DFT results

We ran r2SCAN meta-GGA on AlBP2 (space group No. 160) (at p = 1.5 GPa) and found that its unit-cell edge length a is 3.508 angstrom, its unit cell dimension c is 17.77 angstrom, its ρ is 2.624 g cm⁻³, its mean nearest-neighbour distance is 2.075 angstrom, its minimum distance from B to its nearest neighbors is 1.966 angstrom and its largest B–ligand distance in the first coordination shell is 2.116 angstrom. In experiments on Si (Si(III), cI16, Ia-3), a = 6.636 Å (metastable phase made under pressure). In experiments on Si (Si-III (gamma), cubic, Ia-3), the density is 2.559 g/cm³ (metastable, after pressure release). We ran r2SCAN meta-GGA on BC8 silicon (at p = 3 GPa) and found that its unit-cell edge length a is 6.577 angstrom, its ρ is 2.623 g cm⁻³, its mean nearest-neighbour distance is 2.309 angstrom, its minimum distance from Si to its nearest neighbors is 2.309 angstrom, its largest Si–ligand distance in the first coordination shell is 2.366 angstrom and its (V − V0)/V0 is -2.979 %. We ran HSE06+D3 on YPSe4 (space group No. 2) (at p = 1 GPa) and found that its unit-cell edge length a is 6.632 angstrom, its lattice parameter b is 6.796 angstrom, its unit cell dimension c is 7.042 angstrom, its ρ is 4.609 g cm⁻³, its mean nearest-neighbour distance is 2.293 angstrom and its minimum distance from P to its nearest neighbors is 2.152 angstrom. When SrAu5 (space group F-43m) is calculated with r2SCAN meta-GGA, the unit-cell edge length a is 7.895 angstrom, the ρ is 14.47 g cm⁻³ and the mean nearest-neighbour distance is 2.944 angstrom.